According to r2SCAN, LaF (P-3) has an E_f of -3.0 eV atom⁻¹. According to HSE06, CrCaSb (P6̄2m, no. 189) has a computed Eg (direct) of 0.70 eV. At the r2SCAN level, RuLiGe (Cmcm, no. 63) shows an average volume per atom of 13 Å3/atom. According to r2SCAN, Ir₂Si₃ (P4̄c2, no. 116) has a net magnetization of 0.0 μB/atom. At the r2SCAN level, NaLiO2 (Cmme) shows an average volume per atom of 11 Å3/atom. According to r2SCAN+U, RbTlFeCrVO₉P (Pnma, no. 62) has a G-modulus of 20 GPa and a Young's modulus (Y) of 52 GPa. At the r2SCAN level, Ti₃B (Pnma, no. 62) shows an E_f of -0.4 eV atom⁻¹. At the HSE06+D3 level, MgGeO₆H₆ (R3̄, no. 148) shows a net magnetization of 0.0 μB/atom. At the r2SCAN level, Ti₆N (P3̄1c, no. 163) shows an E_f of -0.6 eV atom⁻¹. At the r2SCAN level, Al₂MnB₆ (R3̄m, no. 166) shows a G-modulus of 116 GPa and a Young's modulus (Y) of 288 GPa. At the r2SCAN level, MgAg₂I₄ (I4̄2m, no. 121) shows an E_f of -0.7 eV atom⁻¹. At the r2SCAN level, Mn2FeNiB4 (Pmma) shows a bulk modulus of 229 GPa.